[DFT-r2SCAN] Ca3Pd2AsP2(001) surface in Cmcm, No. 63: energy of hydrogen adsorption with the regularized-restored SCAN (r²SCAN) functional = -0.57 eV, r2SCAN-calculated adsorption energy E_ads for CO = -1.52 eV, ΔE(H*) − ΔE(CO*) computed with r2SCAN = 0.95 eV
[DFT-r2SCAN] Rb3As in P63/mmc, (10-10) surface: energy of hydrogen adsorption with the regularized-restored SCAN (r²SCAN) functional = -0.15 eV